{"formula": "thoreaulite (SnTa2O6)", "xc": "r2SCANh, with faces that a learned potential relaxed and DFT didn't", "formation energy of a 5 nm particle, from slabs that a learned potential relaxed and DFT didn't [eV per atom]": -2.645}
{"formula": "MgPdAu6", "sg": "Fm-3m", "xc": "r2SCAN meta-GGA", "net moment [μB/atom]": 0.0}
{"formula": "orthorhombic MgScHf2N4", "sg": "Pmma", "xc": "r2SCAN meta-GGA", "energy of formation [eV/atom]": -1.9}
{"formula": "CsBeVO4", "sg": "F-43m", "case": "neutral O vacancy", "xc": "r2SCAN meta-GGA", "change of the net moment by a vacancy [μB]": 0.00}
{"formula": "Pd3Cu2Au4Sn", "sg": "Pmmm", "xc": "r2SCAN+rVV10", "density [g/cm³]": 14.49, "energy above competing phases [meV/atom]": 8, "cohesive energy [eV/atom]": 4.26, "states at Fermi level [per eV per atom]": 0.24}
{"formula": "Cu2ReCl6", "sg": "P321", "xc": "r2SCAN+rVV10", "volume [Å³/atom]": 22}
{"formula": "monoclinic NaLiSn2N2", "sg": "Cm", "xc": "HSE06 hybrid DFT", "theoretical least direct gap [eV]": 2.27}
{"formula": "rhombohedral LuAP (LuAlO3)", "sg": "R3c", "xc": "r2SCAN meta-GGA", "energy of formation [eV/atom]": -3.6}